First-principles data

B4 Ti3(100) surface (Immm), film 6.0 angstroms in thickness / PBEsol / calculated band gap 0.00 eV
Au1 La8 Zn2(010) surface (C2/m), film 7.8 angstroms in thickness / PBEsol / surface energy 0.91 J/m²
SbSeCl (R-3m), Pb substituting for Sb, 1 in 8 / r2SCAN+D3(BJ) (remark: doubtful: a missing or small moment may come from starting with too little spin, or none) / substitution energy -0.26 eV
4Hc-TaSe2, tin-for-tantalum substitution (site 1 of 2), substitution level 1/12 / rVV10 / density of states within about 0.4 eV of the Fermi level 0.661 states/eV per atom